DFT results

RuAl(110) slab with one Cl atom substituted at the Al site 2.1 Å below its Al/Ru-terminated surface by RPBE on rescaled rev-vdW-DF2 geometries (remark: the same calculation in rev-vdW-DF2 missed its lab check on pure metals) -> ΔE for host + HCl(g) → host with Cl replacing one Al + ½ H₂(g) + Al(s) 5.28 eV, segregation energy relative to the equivalent site 4.2 Å below the surface (negative if this site is favored) -0.14 eV
70° asymmetric grain boundary (10 6̄ 4̄ 1)/(8 6̄ 2̄ 9̄) containing H solute atoms in close-packed hexagonal Ru, lowest arrangement found, 1.99 solute atoms per nm² by r2SCAN + Landauer transport (remark: this method missed its lab check on pure metals' clean boundaries) -> ΔRA relative to the clean boundary -0.005 fΩ m², area-normalized resistance 0.754 fΩ m², average reflection probability R for electrons incident from the (10 6̄ 4̄ 1) grain 51.4 %, average reflection probability R for electrons incident from the (8 6̄ 2̄ 9̄) grain 57.3 %, specific Landauer conductance (per unit area) 0.7205 ×10¹⁵ S/m²
OH-terminated SiO₂(101) (α-cristobalite, single silanols, 4.9 OH nm⁻²), etch step (*O)3Si(SH) + H2O(g) → (*O)2Si(OH)(SH) + *OH (H2O breaking the Si-O back bond), 1.63 nm² cell by r2SCAN+rVV10 (remark: not checked against measurements) -> binding energy of the reactant to the surface (negative if bound) -0.60 eV, ΔE_rxn from isolated reactants to product 0.82 eV, ΔE_rxn (separated reactants → product, best site found) -0.17 eV
Al(CH₃)₃Br* + ScBr₂* -> Al(CH₃)₂Br* + Sc(CH₃)Br₂* on Al/Sc-terminated Al₃Sc (111) by rev-vdW-DF2 (remark: the saddle is only one stage's, and another may be higher; DFT didn't follow the whole path) -> breaking Al-C bond distance at the TS 3.05 angstrom, d(C–Sc) at the transition state for the incipient bond 2.31 angstrom, abs(ν_imag) at the TS, rigid slab 68 cm-1, net atomic Bader charges summed over the adsorbate in the transition state -0.60 e, zero-point energy correction to the forward activation energy -0.03 eV
cristobalite-like germanium diselenide [No. 122], La at the Ge position (La_{Ge}) by hybrid DFT (HSE06) -> nearest-neighbour La–Se distance, charge state +1 2.83 angstrom, distance of the La atom from the lattice site, charge +1 2.19 angstrom, nearest-neighbour La–Se distance, charge state 0 2.82 angstrom, distance of the La atom from the lattice site, charge 0 1.69 angstrom, nearest-neighbour La–Se distance, charge state -1 2.83 angstrom, distance of the La atom from the lattice site, charge -1 1.13 angstrom
free pair of neutral potassium and platinum atoms, lowest electronic state found, head-on collision, by centre-of-mass energy by scalar-relativistic MP2 (remark: not checked against measurements) -> minimum approach distance at an energy of 300 eV 0.850 angstrom, minimum approach distance at an energy of 1000 eV 0.621 angstrom, minimum approach distance at an energy of 3000 eV 0.4389 angstrom
nickel monoaluminide [No. 221], (111) surface, outer planes as cut: Ni/Al/Ni/Al at depths of 0.0/0.8/1.7/2.5 Å by optB88-vdW//rev-vdW-DF2 (remark: not checked against measurements) -> E_surf (at mid-range chemical potentials) 2.15 J/m2
free pair of neutral manganese and cadmium atoms, lowest electronic state found, the interaction energy over the bare nuclei's repulsion by scalar-relativistic r2SCAN (remark: not checked against measurements) -> screening function φ(2.2 Å) 0.000158, screening function φ(2.4 Å) 7.71e-05, screening function φ(2.6 Å) 2.31e-05, screening function φ(2.8 Å) -6.34e-06, screening function φ(3 Å) -2.1e-05
diamond cubic silicon, Nb substitutional (Nb_{Si}), charge +1, Nb relaxed off the site, no free-carrier scattering, 1e20 defects/cm³, 300 K, relaxation-time approximation by r2SCAN + T-matrix and Boltzmann transport (remark: this method missed its lab check on dopants that give free carriers) -> cut-off frequency below which phonon modes account for 50% of the lattice heat conduction 1.3 THz, phonon mean free path ℓ at which the normalised accumulated κ is 50% 2000 nm
Sr-doped monoclinic Hf₀.₅Zr₀.₅O₂ (P21/c) with Sr on 6.25% of cation sites and charge-compensating vacancies on 3.12% of O sites, clamped to the polar phase's (111) plane at 0% biaxial strain, in its own lowest orientation, one quasi-random Hf15Zr15Sr2O62 cell by DFT (LDA) (remark: not checked against measurements; the monoclinic phase is strongly distorted) -> mean static relative permittivity at constant strain 22.5, static permittivity normal to the film at fixed strain, with its long axis at about 55° to the film's normal, its twofold axis at about 55° to the film's normal and the normal within its acute angle 21.1, average high-frequency dielectric constant ε_∞ 5.01, smallest principal value of ε_r^S (static) 17.4, intermediate principal clamped static permittivity ε^S 21.9, largest principal static dielectric constant at fixed strain 28.1
amorphous In-Ga oxide (In:Ga = 1:2), O atom (bonded to 1 In and 2 Ga; 3.52 Å from the defect) at an O vacancy holding one H (charge +1; as H on metal; the missing O was bonded to 4 In; nearest metals In at 2.1 Å, In at 2.2 Å, In at 2.3 Å, Ga at 3.3 Å and In at 3.6 Å) by HSE06 on r2SCAN geometries (remark: such values missed their lab check; a learned potential made the glass) -> ¹⁷O quadrupolar coupling constant C_Q 6.62 MHz
HfCl₄/a-InGaZnO₄ with 6.9 surface OH groups per nm², coverage 0.86 per nm², intact by r2SCAN+rVV10 (remark: one small patch, and a learned potential made the glass; the surface is metastable, as it has a lower form; a bond of the surface opens) -> E_def(surface) 2.42 eV, energy cost of distorting the adsorbate from its free geometry to its adsorbed geometry 2.05 eV, interaction energy between the distorted adsorbate and distorted surface -7.46 eV, non-local van der Waals contribution to the adsorption energy -0.59 eV, ΔZPE_ads 0.02 eV, ω_max of the adsorbate (harmonic) 330 cm-1
reaction step from AlH₃Cl* and MoOCl₂* to MoHOCl₂* and AlH₂Cl* on the Mo(110) facet by rev-vdW-DF2 (remark: this method puts whole depositions too far uphill; a bond is so stretched that an adsorbate may be little more than its pieces; a pose with a barely broken bond is lower) -> ΔE_r (each adsorbed species calculated separately) -0.40 eV
the gas-phase dissociative ionization e⁻ + Nb(NH2)4 → Nb(NH2)3⁺ + NH2 + 2 e⁻ by r2SCAN-D4//ωB97X-D3(BJ) (remark: not checked against measurements) -> thermochemical onset at 0 K 9.44 eV
single Ta-for-Si substitution 3.0 Å under the mixed Co–Si termination of CoSi(100) by BEEF-vdW on rescaled rev-vdW-DF2 geometries (remark: the same calculation in rev-vdW-DF2 missed its lab check on pure metals; the clean slab may be magnetic) -> substitution energy of Ta for Si relative to bulk Ta and bulk Si 1.23 eV
atomic H adsorbed on GaN(0001), with NH2 on three in four of the top Ga atoms and NH3 on the rest, coverage 0.95 per nm² by rev-vdW-DF2//r2SCAN+rVV10 (remark: not checked against measurements; a self-trapped state could be lower; the gap nearly closes, so it's sensitive to the cell and method; the slab has an unscreened polarization field) -> adsorption energy E_ads (negative = exothermic) -1.47 eV, adsorption energy using one-half the total energy of free H₂ as the zero 0.96 eV
tetragonal (P4mm) PbTiO₃(001) sandwiched between short-circuited Pt(001) electrodes, 17 cation planes thick, ending in TiO2, at -1% biaxial strain, fcc Pt strained to fit the film, abrupt single-domain model by PBEsol with a finer k-mesh on r2SCAN+rVV10 geometries (remark: the same calculation in HSE06 missed its lab check) -> n-type Schottky barrier with polarisation pointing away from the interface 0.81 eV, electron SBH at the interface on the head side of the polarization vector 0.74 eV, hole Schottky barrier height with polarization pointing away from the interface 0.90 eV, hole injection barrier at the electrode to which the polarization points 0.97 eV
amorphous Ga2O3, O atom (neighbours Ga at 1.83 Å (which has 4 O), Ga at 1.85 Å (4 O), Ga at 2.10 Å (5 O); 3.38 Å from the defect) at an O vacancy holding one H (charge +1; as H on metal; the missing O was bonded to 3 Ga; nearest metals Ga at 1.8 Å, Ga at 1.9 Å, Ga at 2.4 Å, Ga at 3.3 Å and Ga at 3.6 Å) by DFT (r2SCAN) (remark: such values missed their lab check; a learned potential made the glass) -> ¹⁷O quadrupolar coupling constant C_Q 4.87 MHz, electric field gradient asymmetry parameter 0.45
adsorbate-free W(110), F atom (bonded to 2 W of the surface) of reacted MoF6 (split into F4Mo (on W) and 2 × F (on W)), coverage 0.88 per nm² by PBEsol ΔSCF on r2SCAN+rVV10 geometries (remark: not checked against measurements; other products may be lower) -> F 1s XPS chemical shift referenced to F bonded to Mo in the free MoF₆ molecule after addition of the adsorbate-free surface's work function -3.70 eV
wurtzite-type Al₀.₆₇Sc₀.₃₃N with lanthanum substituted on 16.7% of the cation sites, (0001) film at +1% biaxial strain, one quasi-random Al24Sc16La8N48 cell, single domain by r2SCAN+rVV10 (remark: not checked against measurements) -> piezoelectric stress constant e33 2.28 C m⁻², piezoelectric stress constant e31 -0.67 C m⁻², piezoelectric stress constant e15 -0.43 C m⁻², piezoelectric stress constant e31,f of a clamped thin film -2.04 C m⁻²
TiO₂ in the rutile structure, (110) film strained 50% of the way to the lattice of WO2, space group Imma, the ideal rutile cell's axes a ≤ b, single domain at 0 K and fixed strain by r2SCAN+rVV10 with PBEsol's Born charges and ε∞ (remark: this method missed its lab check; undoped rutile TiO2 comes out much too soft) -> lowest principal value of the static dielectric constant κ 78.4, middle eigenvalue of the static dielectric tensor 93.4, highest principal value of the static permittivity tensor 145
Ir(111) slab with a p(2×2) array of O adatoms in threefold fcc positions (¼ monolayer), surface O atom (bonded to 3 Ir, and to Sn of the adsorbate; level with the adsorbate-free surface's top heavy atom) beside intact adsorbed Sn(NMe2)4, coverage 0.98 per nm² by r2SCAN ΔSCF on r2SCAN+rVV10 geometries (remark: its lab check passed, but had no case like this; partly dissociated, with a bond stretched by over 18%) -> O 1s core-level binding energy (CLBE, Fermi-level reference, aligned to one measured peak) 530.40 eV
Ta_4 on clean TaC(100), lowest form found, unreacted with the surface by r2SCAN+rVV10 (remark: this method missed its lab check) -> E_b/n relative to isolated adatoms (positive = attractive) 1.73 eV, energy per metal atom referenced to the bulk phase of the metal 1.34 eV, E_b = (E_slab + n E_atom − E_cluster/slab)/n 6.96 eV, ΔE of fission into supported clusters of size 2 and 2 3.20 eV
free pair of neutral titanium and iodine atoms, lowest electronic state found, spin-unrestricted by scalar-relativistic r2SCAN -> net number of unpaired spins at a separation of 0.9 Å 1, net number of unpaired spins at a separation of 1 Å 3, net number of unpaired spins at a separation of 1.1 Å 5, net number of unpaired spins at a separation of 1.2 Å 5, net number of unpaired spins at a separation of 1.3 Å 5, net number of unpaired spins at a separation of 1.4 Å 3